First-principles data

Crystal; Space group; Theory; Result
Cu2NiO4; C2/c; r2SCAN+U; separation of the two highest valence bands in the VBM spin channel 0.07 eV
Fr2NaUCl6; Fm-3m, No. 225; r2SCAN+U; separation of the two highest valence bands in the VBM spin channel 0.00 eV
Cs2PuO2F4; C2/m, No. 12; DFT (r2SCAN); "separation of the two highest valence bands in the VBM spin channel 0.32 eV; energy separation between the spin-up and spin-down valence-band maxima 0.87 eV"
Fr2RbCoF6; Immm; r2SCAN+U; separation of the two highest valence bands in the VBM spin channel 0.07 eV
Sr3Cr2TiO9; C2, No. 5; r2SCAN+U; separation of the two highest valence bands in the VBM spin channel 0.03 eV
Fe(N2H4)(PO4); Pccn; DFT (r2SCAN); separation of the two highest valence bands in the VBM spin channel 0.13 eV
Rb2AgPa2Se6; C2/m, No. 12; r2SCAN+rVV10; "separation of the two highest valence bands in the VBM spin channel 1.21 eV; energy separation between the spin-up and spin-down valence-band maxima 1.19 eV"
BiCrO3; R3c; r2SCAN+U; separation of the two highest valence bands in the VBM spin channel 0.11 eV
Rb2CuCl4; P4/mmm, No. 123; r2SCAN+rVV10; separation of the two highest valence bands in the VBM spin channel 0.53 eV
Fr2PuO3; Cmc21, No. 36; r2SCAN+rVV10; separation of the two highest valence bands in the VBM spin channel 0.10 eV
Sr2CuO2Br2; I4/mmm, No. 139; r2SCAN+rVV10; separation of the two highest valence bands in the VBM spin channel 0.68 eV
Ag3US4; P2/c, No. 13; DFT (r2SCAN); separation of the two highest valence bands in the VBM spin channel 0.00 eV